r2SCAN meta-GGA run on Rh (fcc) sigma-3 (112)[11̄0] symmetric tilt grain boundary containing Nb, Rh substitutional site, 3.6 Å off the boundary plane, 1 solute/0.71 nm² (remark: this method missed its lab check) finished: segregation energy relative to a substitutional site in bulk Rh (negative = favorable segregation) = 0.10 eV